According to optB88-vdW on rev-vdW-DF2 geometries, an ordered monolayer of the thiol C18H38S (R-SH → RS* + ½ H2, R = octadecyl) on bare Ti(0001) surface (molecular coverage 4.49 nm⁻², 1 per periodic cell) (remark: not checked against measurements; r2SCAN+rVV10's magnetism here may be an artefact; noisy by about 0.05 eV) has a work function of the uncoated surface of 4.58 eV. According to LDA, La- and V-codoped o-ZrO2 (Pca2₁), La at 9.38% and V at 9.38% of the cation sublattice (zero external stress, one Zr26La3V3O64 SQS supercell, one domain, index 1 for the long axis and 3 for the polar axis, pointing along P relative to fluorite) (remark: not checked against measurements) has a piezoelectric constant d33,f of a clamped film (along c) of -5.30 pm/V. According to r²SCAN, a Zn atom (bonded to 4 O; 3.74 Å from the defect) at interstitial H (charge -1; as a hydroxyl; nearest metals Ga at 2.3 Å, Ga at 2.4 Å, Ga at 2.6 Å, Zn at 2.7 Å and Ga at 3.1 Å) in a-GaZnO (Ga:Zn = 5:1) (remark: such values missed their lab check; a learned potential made the glass; metals trap two of the electrons) has a quadrupole coupling C_Q of ⁶⁷Zn of 35.4 MHz and a field-gradient asymmetry η of 0.54. According to B3LYP-D4/C-PCM, the first transition state in the aqueous cleavage of the Si-N bond of Si(OH)F2-NHSiH3 (a cluster model of silicon nitride) by F⁻ with NH4⁺ (3 further explicit waters, etchant at 1 mol/L, its parts already together, associative path; at this point: Si-F forms) has a Si-N distance (bond to the leaving group) of 1.697 Å, a magnitude of the imaginary frequency of 98 cm-1, a Si-F distance (forming bond) of 2.394 Å and an angle between the forming bond and the bond to the leaving group of 79 degrees. At the r²SCAN level, an O atom (bonded to 4 In; 3.59 Å from the defect) at an O vacancy holding one H (charge +1; as H on metal; the missing O was bonded to 4 In; nearest metals In at 2.0 Å, In at 2.1 Å, In at 2.2 Å, In at 2.9 Å and In at 3.5 Å) in In2O3 with an amorphous structure (remark: such values missed their lab check; a learned potential made the glass) shows a quadrupole coupling C_Q of ¹⁷O of 4.61 MHz and a field-gradient asymmetry η of 0.24. According to LAK ΔSCF on r²SCAN geometries, an O atom (neighbours Ga at 1.91 Å (which has 3 O), In at 2.20 Å (6 O), In at 2.25 Å (6 O), In at 2.27 Å (6 O); 2.53 Å from the defect) at an O vacancy with one H 2.0 Å away (charge -1; as H on metal; the missing O was bonded to 3 In and 1 Ga; the metals nearest to the vacant site are Ga at 1.8 Å, In at 1.8 Å, In at 2.2 Å, In at 2.4 Å and Ga at 3.8 Å) in amorphous 3:2:1 indium-gallium-zinc oxide (remark: not checked against measurements; a learned potential made the glass; it may ionize in a larger cell; metals trap two of the electrons, and in HSE06 such forms are almost never as stable as charge +1; without the cell's charged background, about 0.2 eV higher per unit of positive charge) has a core-level O 1s binding-energy shift (relative to its element's mean in the defect-free film) of -0.14 eV. At the r²SCAN level, an In atom (bonded to 4 O; 3.35 Å from the defect) at an O vacancy holding one H (charge +1; as H on metal; the missing O was bonded to 2 In and 1 Zn; nearest metals Zn at 2.0 Å, In at 2.1 Å, In at 2.5 Å, Zn at 2.8 Å and Zn at 3.2 Å) in a-InZnO (In:Zn = 1:5) (remark: not checked against measurements; a learned potential made the glass; without the cell's charged background, about 0.2 eV higher per unit of positive charge; with the core hole its sign may differ) shows an initial-state In 1s binding-energy shift (relative to its element's mean in the defect-free film) of 0.35 eV and an initial-state In 1s binding-energy shift (relative to the same atom without the defect) of 0.03 eV. At the DD-PBE0 on HSE06 geometries level, the Si_Hf–W_Hf complex in Hf1 O4 Zr1 (Pc, monoclinic) (polar orthorhombic phase, Hf and Zr in alternate (001) planes, charge 0, spin 1, about C1 symmetry, nucleus: W with 7 O at 1.97 to 2.37 Å, part of the defect and with the most spin) (remark: transition-metal guests' couplings missed their lab check; the orbital term is left out, and may be large; the isotropic part lacks core polarization) shows an axial ¹⁸³W hyperfine coupling b (A∥ = a + 2b) of 10.6 MHz. According to r²SCAN on HSE06 geometries, the Nb_Zr–Sc_Zr complex in m-ZrO2 (charge -1, spin 1/2, about C1 symmetry, nucleus: O with 1 Nb at 2.13 Å and 3 Zr at 2.16 to 2.28 Å, 2.13 Å from the atom with the most spin) (remark: the sign means little, as η is near 1) has a quadrupole coupling eQVzz/h of ¹⁷O of 1.14 MHz. At the r²SCAN level, wz-AlN:Ca,Hf with 8.33% Ca and 8.33% Hf as percentages of all cation sites ((0001) film, in-plane biaxial strain -1%, a single quasi-random Al40Ca4Hf4N48 configuration, best (lowest) unconstrained path found for reversing P in 48 f.u.) (remark: not checked against measurements) shows a switching barrier of 72.4 meV per formula unit. At the r²SCAN+rVV10 level, an F atom (in F3S; bonded to S; F-S 1.59 Å) of reacted SF4 (split into F3S (on Ge) and F (on Si)) on Si0.5Ge0.5(100)-2×1 with 1 ML of H (one on every dimer atom) (coverage = 0.82/nm2) (remark: one random arrangement of the alloy; other products may be lower) shows a height above the adsorbate-free surface's top heavy atom of 2.8 Å. At the B3LYP-D4/C-PCM level, the first transition state in the aqueous cleavage of the Si-Ge bond of Si(GeH3)(OH)2-GeH3 (a cluster model of SiGe) by HF (1 further explicit water, etchant at 1 mol/L, associative path; at this point: Si-F forms and 2 H transfers) shows a Si-Ge distance (bond to the leaving group) of 2.392 Å, a magnitude of the imaginary frequency of 141 cm-1, a Si-F distance (forming bond) of 1.949 Å and an angle between the forming bond and the bond to the leaving group of 83 degrees. At the ωB97M-V/SMD//B3LYP-D4 level, Si cluster model Si(SiH3)3-H undergoing Si-H oxidation by aqueous HO2⁻ (1 further explicit water, etchant at 1 mol/L, multistep oxidation) (remark: this method missed its lab check; with so few waters the separated reactants lie too high, so the etchant seems too reactive) shows an electronic energy of the reactant complex relative to the separated reactants of -26.5 kJ/mol, an electronic energy of the first transition state relative to the separated reactants (Si-O forms) of -28.2 kJ/mol, an electronic energy of the intermediate relative to the separated reactants (adduct) of -41.4 kJ/mol and an electronic energy of the product complex relative to the separated reactants of -460.6 kJ/mol. At the DD-r²SCAN level, the Ba_Hf–F_O complex in monoclinic HfO2 (O sublattice position coordinated by 3 Hf atoms, mean separation 2.08 Å, total spin magnetization 1 μB (charge state +2), 0 μB (charge state +1)) shows a mass-weighted displacement ΔQ between the charge states (+2/+1) of 3.72 amu^½ Å and a largest displacement of an atom between the charge states (+2/+1) of 0.21 Å. At the level of a mean-field microkinetic model on rev-vdW-DF2 (worse than guessing on published processes), thermal ALD of Pt on Pt(111) from Pt(MeCp)(CH3)3, then O2, then CH3OH (doses: 10 Pa for 2 s then 100 Pa for 10 s then 100 Pa for 10 s, with 5 s purges) (remark: this model missed its lab check; depends on steps whose barriers are unknown; the model has no sink for the precursor's carbon, so any that stays limits growth; self-limited growth) shows a net Pt growth per cycle (300 °C) of 2.4 atoms/nm² and a net Pt growth per cycle (400 °C) of 2.4 atoms/nm². According to r²SCAN+rVV10, the reaction SiH3CH3(g) → SiH2CH3* + H* (dissociative adsorption; SiH2CH3 goes to the P atom and H to the Ge atom) at the two atoms of one dimer (bare Ge and bare P) on clean Ge(001)-(2×1) (2.56 nm² surface cell) has a length of the new Si-P bond in the product of 2.26 Å and a length of the new H-Ge bond in the product of 1.55 Å. According to r²SCAN+rVV10, a parallel-plate capacitor of wurtzite-type Al0.67Sc0.33N(0001) with both W(110) plates grounded (8 cation planes thick, ordered alloy with zigzag chains of the rarer cation, bcc W strained to fit the film, abrupt single-domain model, with 1/3 N removed for each outermost cation at its top interface, polarized toward the top interface, at the interface that the polarization points toward) (remark: not checked against measurements) has an areal density of contacts from the film's Al to the electrode's W of 21.7 per nm², a shortest length of contacts from the film's Al to the electrode's W of 2.63 Å, a mean length of contacts from the film's Al to the electrode's W of 2.94 Å, an areal density of contacts from the film's Sc to the electrode's W of 18.1 per nm², a shortest length of contacts from the film's Sc to the electrode's W of 2.66 Å and a mean length of contacts from the film's Sc to the electrode's W of 3.46 Å. According to optB88-vdW//rev-vdW-DF2, the reaction Ir(C2H4)2(acac)* → Ir(C2H4)(acac)* + C2H4* on Ir(111) precovered with 6.2 CH3 per nm² (1.61 nm² cell, acac: acetylacetonate) (remark: the same calculation in rev-vdW-DF2 missed its lab check on clean surfaces' barriers; a lower path may have been missed; no saddle was found on the path) has an energy of the proposed path's top above the adsorbed reactant of 1.95 eV and an energy of the proposed path's top relative to the gas-phase reactant of 0.97 eV. At the rev-vdW-DF2 level, gaseous Pr(phen)(S2CNEt2)3 (from the P21/c structure with 4 formula units per primitive unit cell) shows a dipole moment of 6.36 D, a mean Pr-S bond length of 2.912 Å and a mean Pr-N bond length of 2.665 Å. According to PBEsol ΔSCF on HSE06 geometries, an N atom (bonded to 1 Al at 1.89 Å and 3 Ga at 1.95 to 1.96 Å; 3.3 Å from the defect's centre; 4.1 Å into the Al0.25Ga0.75N from the interface at the N face (000-1) of GaN) at an N vacancy (charge 0; spin moment 1 μB; 4.1 Å into the Al0.25Ga0.75N from the interface at the N face (000-1) of GaN) in a stack of Al0.25Ga0.75N grown pseudomorphically on GaN(0001) (remark: atoms' shifts narrowly missed their lab check; one small model of the interface; the alloy is an ordered stand-in; the mean of any spin-split line; includes this model's interface dipole) has a core-level N 1s binding-energy shift (relative to the mean line inside the GaN without the defect) of -0.24 eV. According to r²SCAN, Cu substituting for Si at the coincidence interface of Si-terminated CoSi2(111) with Si-terminated 3C-SiC(111) (substituting on the most open Si site, one solute atom per 1.10 nm², matched at 9:13 surface cells, rotated by 13.9°, SiC strained by 1.5% and 1.5%) (remark: not checked against measurements; an idealized interface, with no sites tried inside the SiC) has a segregation energy from a substitutional site in bulk CoSi2 (negative if bound) of 0.06 eV. According to PBEsol on HSE06 geometries, Ni_C in C (Fd-3m, cubic) (charge state -2, S = 1, approximately C_3v symmetry) has a net spin on all the C atoms of 1.07 electrons and a net spin on all the Ni atoms of 0.93 electrons. According to harmonic transition-state theory on rev-vdW-DF2, the reaction Rh(CH2CHCHCH2)(Cp)* → Rh(CH2CHCHCH)(Cp)* + H* on Rh(111) precovered with 12.7 H per nm² (surface cell area 1.57 nm²) (remark: this method missed its lab check on clean surfaces' barriers; an adsorbate's ring lies on the surface, and has nearly left its metal; an adsorbed state may be short-lived; may be too fast, as any rise to the separated fragments isn't counted) has a log10 of the forward rate constant in s⁻¹ (200 °C) of 2.3, a log10 of the forward rate constant in s⁻¹ (300 °C) of 4.1 and a log10 of the forward rate constant in s⁻¹ (400 °C) of 5.4. At the RPBE level, Li segregated at the Σ3 (111)[1-10] symmetric tilt grain boundary in fcc Cu (areal solute density 1/0.66 nm⁻²) (remark: only its sign in r2SCAN was checked against measurements) shows a Rice-Wang change in the work of separation per solute atom (negative if embrittling) (solute left where the cleavage finds it) of -0.19 eV.